Calculated properties

Within r²SCAN, La2Fe3Ni (R-3m) is found to have a La 5d PDOS per atom integrated over occupied states of 2.7, a normalized first moment of the occupied La 5d projected density of states about EF of -2.16 eV, a La 4f PDOS per atom integrated over occupied states of 0.2, a normalized first moment of the occupied La 4f projected density of states about EF of -1.43 eV, a Ni 3d PDOS per atom integrated over occupied states of 8.8 and a normalized first moment of the occupied Ni 3d projected density of states about EF of -1.85 eV.

Within r2SCAN+rVV10, K5PdO2I (P4/mmm) is found to have a K 3p PDOS per atom integrated over occupied states of 5.9, an occupied K 3p band center relative to the valence band maximum of -14.68 eV, a Pd 4d PDOS per atom integrated over occupied states of 9.2, an occupied Pd 4d band center relative to the valence band maximum of -1.55 eV, an O 2p PDOS per atom integrated over occupied states of 5.3 and an occupied O 2p band center relative to the valence band maximum of -2.05 eV.

Within r2SCAN+rVV10, C11H13BrO (P21) is found to have a C 2p PDOS per atom integrated over occupied states of 2.9, an occupied C 2p band center relative to the valence band maximum of -4.38 eV, a H 1s PDOS per atom integrated over occupied states of 0.7, an occupied H 1s band center relative to the valence band maximum of -5.32 eV, an O 2p PDOS per atom integrated over occupied states of 4.8 and an occupied O 2p band center relative to the valence band maximum of -3.94 eV.

Within r²SCAN, La2Rh3IrGa4 (P-4m2) is found to have an Ir 5d PDOS per atom integrated over occupied states of 8.0, a normalized first moment of the occupied Ir 5d projected density of states about EF of -2.69 eV, a Ga 4s PDOS per atom integrated over occupied states of 1.1, a normalized first moment of the occupied Ga 4s projected density of states about EF of -6.88 eV, a Ga 4p PDOS per atom integrated over occupied states of 2.0 and a normalized first moment of the occupied Ga 4p projected density of states about EF of -3.03 eV.

Within r²SCAN, MnCoIr2 (I-4m2, no. 119) is found to have a Mn 3d PDOS per atom integrated over occupied states of 5.6, a normalized first moment of the occupied Mn 3d projected density of states about EF of -3.00 eV, a Co 3d PDOS per atom integrated over occupied states of 7.7, a normalized first moment of the occupied Co 3d projected density of states about EF of -2.66 eV, an Ir 5d PDOS per atom integrated over occupied states of 8.0 and a normalized first moment of the occupied Ir 5d projected density of states about EF of -3.64 eV.

GaSnIrS2 (Cm, no. 8) was studied in r²SCAN, where its Ga 4s PDOS per atom integrated over occupied states equals 1.2, its occupied Ga 4s band center relative to the valence band maximum equals -6.06 eV, its Ga 4p PDOS per atom integrated over occupied states equals 1.7, its Sn 5s PDOS per atom integrated over occupied states equals 1.4, its occupied Sn 5s band center relative to the valence band maximum equals -7.12 eV and its Sn 5p PDOS per atom integrated over occupied states equals 2.2.

Pd6In2Te (P-62m, no. 189) was studied in r²SCAN, where its Pd 4d PDOS per atom integrated over occupied states equals 9.4, its normalized first moment of the occupied Pd 4d projected density of states about EF equals -2.79 eV, its In 5s PDOS per atom integrated over occupied states equals 1.1, its normalized first moment of the occupied In 5s projected density of states about EF equals -6.08 eV, its In 5p PDOS per atom integrated over occupied states equals 2.0 and its normalized first moment of the occupied In 5p projected density of states about EF equals -3.33 eV.

Within r²SCAN, SrMgRhCu (R3m, no. 160) is found to have a Rh 4d PDOS per atom integrated over occupied states of 9.0, a normalized first moment of the occupied Rh 4d projected density of states about EF of -1.84 eV, a Cu 3d PDOS per atom integrated over occupied states of 9.8 and a normalized first moment of the occupied Cu 3d projected density of states about EF of -2.86 eV.

Within r²SCAN, Sc3Au2Zn (P4/mmm) is found to have a Sc 3d PDOS per atom integrated over occupied states of 2.0, a normalized first moment of the occupied Sc 3d projected density of states about EF of -2.14 eV, an Au 5d PDOS per atom integrated over occupied states of 9.6, a normalized first moment of the occupied Au 5d projected density of states about EF of -5.24 eV, a Zn 3d PDOS per atom integrated over occupied states of 9.9 and a normalized first moment of the occupied Zn 3d projected density of states about EF of -7.31 eV.

Mn4AlGeC2 (P-6m2) was studied in r²SCAN, where its Mn 3d PDOS per atom integrated over occupied states equals 5.7, its normalized first moment of the occupied Mn 3d projected density of states about EF equals -2.99 eV, its Al 3p PDOS per atom integrated over occupied states equals 2.4, its normalized first moment of the occupied Al 3p projected density of states about EF equals -3.90 eV, its Ge 4s PDOS per atom integrated over occupied states equals 1.5 and its normalized first moment of the occupied Ge 4s projected density of states about EF equals -9.55 eV.

Within r2SCAN+U, NaSr3FeO6 (R-3c) is found to have a Fe 3d PDOS per atom integrated over occupied states of 5.6, an occupied Fe 3d band center relative to the valence band maximum of -5.22 eV, an O 2p PDOS per atom integrated over occupied states of 5.1 and an occupied O 2p band center relative to the valence band maximum of -1.63 eV.

(H3O)2H2P2O6 (Pccn, no. 56) was studied in r2SCAN+rVV10, where its H 1s PDOS per atom integrated over occupied states equals 0.4, its occupied H 1s band center relative to the valence band maximum equals -7.86 eV, its P 3p PDOS per atom integrated over occupied states equals 1.5, its occupied P 3p band center relative to the valence band maximum equals -5.33 eV, its O 2p PDOS per atom integrated over occupied states equals 5.0 and its occupied O 2p band center relative to the valence band maximum equals -3.69 eV.

Within r²SCAN, YMg2Ru (Cmcm) is found to have an Y 4d PDOS per atom integrated over occupied states of 2.3, a normalized first moment of the occupied Y 4d projected density of states about EF of -1.90 eV, a Ru 4d PDOS per atom integrated over occupied states of 8.0 and a normalized first moment of the occupied Ru 4d projected density of states about EF of -1.64 eV.

Within r²SCAN, Pr4(SeO3)2(SeO4)F6 (C2/c, no. 15) is found to have a F 2p PDOS per atom integrated over occupied states of 5.5 and an occupied F 2p band center relative to the valence band maximum of -3.11 eV.

Rb4Au7Sn2 (R-3m, no. 166) was studied in r²SCAN, where its Sn 5p PDOS per atom integrated over occupied states equals 3.1 and its normalized first moment of the occupied Sn 5p projected density of states about EF equals -2.87 eV.

Within r2SCAN+rVV10, SnNTe (P21/c, no. 14) is found to have a Sn 5s PDOS per atom integrated over occupied states of 1.9, an occupied Sn 5s band center relative to the valence band maximum of -6.41 eV, a Sn 5p PDOS per atom integrated over occupied states of 1.9, an occupied Sn 5p band center relative to the valence band maximum of -3.44 eV, a N 2p PDOS per atom integrated over occupied states of 3.0 and an occupied N 2p band center relative to the valence band maximum of -7.92 eV.

Within r2SCAN+rVV10, Rb2CrSe3 (Cmcm, no. 63) is found to have a Rb 4p PDOS per atom integrated over occupied states of 6.0, a normalized first moment of the occupied Rb 4p projected density of states about EF of -11.28 eV, a Cr 3d PDOS per atom integrated over occupied states of 4.8, a normalized first moment of the occupied Cr 3d projected density of states about EF of -2.44 eV, a Se 4p PDOS per atom integrated over occupied states of 4.8 and a normalized first moment of the occupied Se 4p projected density of states about EF of -2.37 eV.

Within r2SCAN+U, Ag3HgVO4 (P1) is found to have an Ag 4d PDOS per atom integrated over occupied states of 9.9, an occupied Ag 4d band center relative to the valence band maximum of -2.68 eV, a Hg 5d PDOS per atom integrated over occupied states of 9.9, an occupied Hg 5d band center relative to the valence band maximum of -6.12 eV, a V 3d PDOS per atom integrated over occupied states of 3.0 and an occupied V 3d band center relative to the valence band maximum of -4.08 eV.

Within r²SCAN, TiFePtAl (F-43m) is found to have an Al 3p PDOS per atom integrated over occupied states of 2.6 and a normalized first moment of the occupied Al 3p projected density of states about EF of -3.76 eV.

KBiGe2Cl8 (P-1, no. 2) was studied in r2SCAN+rVV10, where its K 3p PDOS per atom integrated over occupied states equals 6.0, its occupied K 3p band center relative to the valence band maximum equals -12.08 eV, its Bi 6s PDOS per atom integrated over occupied states equals 2.0, its occupied Bi 6s band center relative to the valence band maximum equals -9.59 eV, its Bi 6p PDOS per atom integrated over occupied states equals 1.8 and its Ge 4s PDOS per atom integrated over occupied states equals 1.9.

Within r2SCAN+rVV10, AuTlSb (Pna21, no. 33) is found to have a Sb 5s PDOS per atom integrated over occupied states of 1.7, a normalized first moment of the occupied Sb 5s projected density of states about EF of -9.45 eV, a Sb 5p PDOS per atom integrated over occupied states of 3.4 and a normalized first moment of the occupied Sb 5p projected density of states about EF of -3.29 eV.

BaPd2SnAs (I4/mmm, no. 139) was studied in r²SCAN, where its Ba 5p PDOS per atom integrated over occupied states equals 6.0, its normalized first moment of the occupied Ba 5p projected density of states about EF equals -13.30 eV, its Pd 4d PDOS per atom integrated over occupied states equals 9.4, its normalized first moment of the occupied Pd 4d projected density of states about EF equals -2.97 eV, its Sn 5s PDOS per atom integrated over occupied states equals 1.5 and its normalized first moment of the occupied Sn 5s projected density of states about EF equals -7.39 eV.

La2RuAg (Fm-3m, no. 225) was studied in r²SCAN, where its Ag 4d PDOS per atom integrated over occupied states equals 9.7 and its normalized first moment of the occupied Ag 4d projected density of states about EF equals -5.43 eV.

Within r²SCAN, Fr3LiPb4 (Cmcm, no. 63) is found to have a Pb 6s PDOS per atom integrated over occupied states of 1.7, an occupied Pb 6s band center relative to the valence band maximum of -7.83 eV, a Pb 6p PDOS per atom integrated over occupied states of 2.9 and an occupied Pb 6p band center relative to the valence band maximum of -1.35 eV.

Sr2Rh4ZnGa3 (P-4m2, no. 115) was studied in r²SCAN, where its Ga 4p PDOS per atom integrated over occupied states equals 2.2 and its normalized first moment of the occupied Ga 4p projected density of states about EF equals -2.68 eV.

Within r2SCAN+rVV10, Sr3RhP2 (Pnma) is found to have a Rh 4d PDOS per atom integrated over occupied states of 8.7, a normalized first moment of the occupied Rh 4d projected density of states about EF of -2.19 eV, a P 3p PDOS per atom integrated over occupied states of 4.5 and a normalized first moment of the occupied P 3p projected density of states about EF of -2.61 eV.

Within r2SCAN+U, CuAm2(SO4)2(TeO3)2 (P-1, no. 2) is found to have a Te 5s PDOS per atom integrated over occupied states of 1.4, an occupied Te 5s band center relative to the valence band maximum of -9.36 eV, a Te 5p PDOS per atom integrated over occupied states of 1.9, an occupied Te 5p band center relative to the valence band maximum of -5.41 eV, a S 3p PDOS per atom integrated over occupied states of 1.2 and an occupied S 3p band center relative to the valence band maximum of -7.92 eV.

Rb2AgAsCl6 (Fm-3m, no. 225) was studied in r2SCAN+rVV10, where its Rb 4p PDOS per atom integrated over occupied states equals 6.0, its occupied Rb 4p band center relative to the valence band maximum equals -10.53 eV, its Ag 4d PDOS per atom integrated over occupied states equals 9.8, its occupied Ag 4d band center relative to the valence band maximum equals -3.00 eV, its As 4s PDOS per atom integrated over occupied states equals 2.0 and its occupied As 4s band center relative to the valence band maximum equals -10.16 eV.

Within r²SCAN, LaOsGe3 (I4mm, no. 107) is found to have a Ge 4s PDOS per atom integrated over occupied states of 1.4, a normalized first moment of the occupied Ge 4s projected density of states about EF of -8.61 eV, a Ge 4p PDOS per atom integrated over occupied states of 2.6 and a normalized first moment of the occupied Ge 4p projected density of states about EF of -3.30 eV.

Within r²SCAN, LiAcMgPt2 (I-4m2, no. 119) is found to have an Ac 6d PDOS per atom integrated over occupied states of 2.2, a normalized first moment of the occupied Ac 6d projected density of states about EF of -3.10 eV, an Ac 5f PDOS per atom integrated over occupied states of 0.5, a normalized first moment of the occupied Ac 5f projected density of states about EF of -2.84 eV, a Pt 5d PDOS per atom integrated over occupied states of 9.2 and a normalized first moment of the occupied Pt 5d projected density of states about EF of -3.13 eV.

AgCrTe4 (P2/m) was studied in r2SCAN+rVV10, where its Te 5p PDOS per atom integrated over occupied states equals 4.3 and its normalized first moment of the occupied Te 5p projected density of states about EF equals -2.99 eV.

TlAgCu2Br4 (I222) was studied in r2SCAN+rVV10, where its Tl 6s PDOS per atom integrated over occupied states equals 2.0, its occupied Tl 6s band center relative to the valence band maximum equals -4.59 eV, its Tl 6p PDOS per atom integrated over occupied states equals 0.9, its Ag 4d PDOS per atom integrated over occupied states equals 9.9, its occupied Ag 4d band center relative to the valence band maximum equals -3.09 eV and its Cu 3d PDOS per atom integrated over occupied states equals 9.8.